First-principles data

Q: What does HSE06 hybrid DFT give for W substituting for Mn in MnAl12 [Im-3] (1 in 4)?
A: The electronic DOS in a window of about ±0.4 eV centered on the Fermi energy is 0.233 states/eV per atom.

Q: What does PET-OMat-S (machine-learned potential) give for Y4RuCu3 [P4/mmm]?
A: The heat of formation is -0.29 eV/atom.

Task: estimate the HSE06 hybrid DFT result for eulytite-type Bi4Ge3O12.
Answer: calculated maximum bandgap in the neighbourhood of the Fermi energy 4.987 eV and calculated occupied-unoccupied gap 4.987 eV
Experimentally, it has a band gap of 4.1 eV (eulytite, 298 K, approximate).

Task: estimate the r2SCAN meta-GGA result for MgZn2O3 [Pmn21].
Answer: V/N 11.8 Å³ per atom